Formula; System; Theory; Remark; Defect level (-3/-4) above EV of 4H-SiC [eV]
a Si vacancy near the interface of SiO2 on 4H-SiC(1-100); 2.8 Å into the 4H-SiC from interface 1, at a site bonded to 4 C; TASK; "one site in one model; one charge is only metastable; the same calculation in HSE06 missed its lab check"; 3.20